Simulation summary

Q: What does r2SCAN+rVV10 give for a surface Ga atom (bonded to 3 N, and to C of the adsorbate; level with the adsorbate-free surface's top heavy atom; one of 2 alike) beside intact adsorbed MgCp2 on GaN(10$\bar{1}$0) (clean surface) (coverage 1.01 per nm²) (remark: partly dissociated, with a bond stretched by over 18%)?
A: The d$_{min}$(Ga–N) is 1.85 Å, the max. Ga-N bond distance is 1.95 Å and the Ga–C(ads) bond length is 2.27 Å.